formula, space group, system, method, result
BaSrNI, R3̄m, -, DFT-HSE06, calculated smallest direct gap 1.96 eV
ThPI, Pmmn, -, DFT-HSE06, calculated bandgap 1.59 eV
intermetallic Zr₂Re₄Os₃, Immm, -, time-dependent LDA, main EELS peak energy (TDDFT) 26.3 eV
Ba2AuCdPb6, Amm2, element: Ba, "a learned potential, harmonic, on a structure that the potential relaxed and DFT didn't", "wavenumber of the lowest-lying q = 0 optical phonon computed with an ML potential (negative for an unstable mode) 17 cm⁻¹; maximum phonon frequency at Γ from a machine-learned interatomic potential (no NAC) 141 cm⁻¹; lowest cell-doubling zone-boundary phonon frequency (MLIP, imaginary modes shown as negative) 9 cm⁻¹; frequency of the most unstable phonon mode with a machine-learned interatomic potential (negative, or 0 if all modes are stable) 0 cm⁻¹; maximum phonon frequency (machine-learning potential) 141 cm⁻¹; mean phonon frequency ⟨ω⟩ (MLIP) 68 cm⁻¹"
AgCuI₂ (silver copper iodide), P4̄m2, -, r²SCAN+D4, average volume per atom 30.7 Å3/atom
LaMgSi2, Cmmm, -, DFT-r2SCAN, calculated bandgap 0.00 eV
KInCl₃F, Pmmn, -, DFT-r2SCAN, calculated bandgap 4.23 eV
intermetallic BaPd₂Cd₂, P4/mmm, -, DFT-r2SCAN, calculated bandgap 0.00 eV